Calculated properties

We ran HSE06+D3 on an ultrathin sheet of PtS₂Cl₂ (C2/m) (3 layers) and found that its ionization energy is 7.40 eV. We ran r2SCAN on an ultrathin sheet of Cu₂SnCl₆ (copper tin chloride) and found that its ionization energy is 6.03 eV. When an ultrathin sheet of Mo₂Te₂SeS is calculated with WC (remark: doubtful), the ionization energy is 5.14 eV. When a sheet of Sr2CaI6 (C2/m) (1 layer) is calculated with r2SCAN+D3(BJ), the ionization energy is 7.15 eV. We ran HSE06 on the (112̄0) surface plane of KBiSeTe (R3m) (6.6 Å film) and found that its ionization energy is 4.78 eV. We ran PBEsol on the (001) surface of Lu2ZrO5 (Cmcm) (5.4 Å film) and found that its ionization energy is 4.39 eV. When the (112̄0) surface plane of KScSeTe (R3m) (6.1 Å film) is calculated with r2SCAN, the ionization energy is 4.46 eV. We ran PBEsol on the (010) surface plane of CsBr₃ (cesium bromide) (Pnma) (6.5 Å film) and found that its ionization energy is 6.10 eV. When a sheet of Bi2Sb4STe8 (Cm) (1 layer) is calculated with r2SCAN+D3(BJ), the ionization energy is 5.20 eV. When the (010) surface plane of AuGaSe₂ (gold gallium selenide) (Pna2₁) (8.5 Å film) is calculated with PBEsol, the ionization energy is 5.54 eV. We ran WC on a thin (010)-oriented layer of Mg₂BN₂Br (about 10 Å thick, with Ga for the outermost B) and found that its ionization energy is 4.89 eV. We ran r2SCAN+D4 on the (100) surface plane of Zn₅SSe₂Te₂ (I4̄m2) (8.2 Å film) and found that its ionization energy is 5.42 eV. We ran r2SCAN+SOC on an ultrathin sheet of ordered InTe₀.₅S₀.₅ (R3m) (2 layers) (remark: doubtful) and found that its ionization energy is 5.63 eV. When the (010) surface of ScNbO4 (C2/c) (10.5 Å film) is calculated with r2SCAN (remark: doubtful: the cells may differ in a second way, such as a distortion that only some of them made, so their differences needn't come from the stated change), the ionization energy is 6.94 eV. We ran PBEsol on the (010) surface plane of Zn₅S₂SeTe₂ (Cm) (4.0 Å film) and found that its ionization energy is 5.73 eV. We ran WC on a thin (112̄0)-oriented layer of Ga₄BP₄Sb (about 8 Å thick (on the ordered crystal's own axes), with N for the outermost P) and found that its ionization energy is 4.63 eV. We ran r2SCAN on the (11-20) surface of AgTlO2 (R-3m) (8.6 Å film) and found that its ionization energy is 5.33 eV. When the (100) surface of RaAgSF (P4/nmm) (8.6 Å film) is calculated with revTPSS, the ionization energy is 4.01 eV. We ran HSE06 on the (100) surface plane of CdHg₂STe₂ (Imm2) (6.7 Å film) and found that its ionization energy is 5.47 eV. We ran mBEEF on the (010) surface plane of ordered AlP₀.₆As₀.₄ (Cm) (5.9 Å film) and found that its ionization energy is 5.92 eV. We ran HSE06 on a neutral tin-on-sulfur antisite (next to 3 Sn) in a sheet of Sn₂PtS₆ (tin platinum sulfide) (27-atom cell) (remark: doubtful) and found that its ionization energy is 6.13 eV. When an ultrathin sheet of HfTiSnS₆ (hafnium titanium tin sulfide) (R3) (2 layers) is calculated with N12-SX (remark: doubtful: the cells may differ in a second way, such as a distortion that only some of them made, so their differences needn't come from the stated change), the ionization energy is 7.10 eV. When the (010) surface plane of Ba₂NiB₂O₆ (C2/m) (7.9 Å film) is calculated with PBEsol, the ionization energy is 4.54 eV. We ran r2SCAN on an ultrathin sheet of ZnMoO₄ (zinc molybdenum oxide) (C2/c) (1 layer) and found that its ionization energy is 7.96 eV. We ran HISS on the (110) surface plane of Li₂CaBr₄ (lithium calcium bromide) (C2/m) (8.1 Å film) and found that its ionization energy is 8.29 eV. We ran r2SCAN on the (11-20) surface of B4PAsSb2 (R3m) (8.7 Å film) and found that its ionization energy is 5.09 eV. When an ultrathin sheet of Hf₃Pt₂Se₁₀ (hafnium platinum selenide) (C2/m) (1 layer) is calculated with r2SCAN+D3(BJ), the ionization energy is 5.64 eV. We ran SOGGA on the (001) surface plane of GeO₂ (C2/m) (15.1 Å film) and found that its ionization energy is 8.13 eV. When the (11-20) surface of BaSrSbI (R3m) (9.8 Å film) is calculated with PBEsol, the ionization energy is 3.55 eV. We ran r2SCAN on a thin (010)-oriented layer of YbF₃ (ytterbium fluoride) (about 10 Å thick) (remark: 4f levels left out) and found that its ionization energy is 9.72 eV. When the (010) surface plane of Sc₂Te₃ (scandium telluride) (Immm) (8.7 Å film) is calculated with vdW-DF-cx, the ionization energy is 5.01 eV. We ran HSE06+D3 on an ultrathin sheet of Ge₂PtS₂Te₂ (C2/m) (3 layers) and found that its ionization energy is 5.87 eV.